* polar orthorhombic (Pca21) HfO2 with Al on 6.25% of the cation sites and compensating vacancies on 1.56% of the O sites, (001) film at +2% biaxial strain, one quasi-random Hf30Al2O63 cell, single domain, axis 1 the long one and 3 along the polarization as counted from fluorite: r2SCAN+rVV10 (remark: not checked against measurements) elastic constant C11 228 GPa, elastic constant C22 365 GPa, elastic constant C33 372 GPa, elastic constant C23 118 GPa, elastic constant C13 71 GPa, elastic constant C12 66 GPa
* amorphous multicomponent oxide with In, Ga and Zn cations in a mole ratio of 10:1:1, O atom (bonded to 4 In; 3.76 Å from the defect) at interstitial H (charge -1; as a hydroxyl; nearest metals In at 2.6 Å, Zn at 2.6 Å, In at 2.7 Å, In at 2.8 Å and Zn at 2.9 Å): LAK on r2SCAN geometries (remark: such values missed their lab check; a learned potential made the glass; it may ionize in a larger cell; metals trap two of the electrons, and in HSE06 such forms are almost never as stable as charge +1) quadrupole coupling C_Q of ¹⁷O 1.62 MHz
* RuO4(a) → RuO3(a) + O(a) on the Al-terminated (100) face of RuAl: optB88-vdW//rev-vdW-DF2 (remark: the same calculation in rev-vdW-DF2 missed its lab check; the barrier may be too low, as DFT didn't follow the whole path) energy of the transition state relative to the gas-phase reactant -7.58 eV
* elementary step SiBr3I* → SiBr2I* + Br* on the Si-terminated (210) surface of TiSi (cell with b < c < a): harmonic transition-state theory on rev-vdW-DF2 (remark: this method missed its lab check on barriers; it probably has a faster way to split; no saddle, as the path falls straight to the products) log10 of the forward rate constant in s⁻¹ (200 °C) 13.0, log10 of the forward rate constant in s⁻¹ (300 °C) 13.1, log10 of the forward rate constant in s⁻¹ (400 °C) 13.1, log10 of the backward rate constant in s⁻¹ (300 °C, per site at unit coverages) -5.0, log10 of the reaction probability per collision from the gas (300 °C) 0.0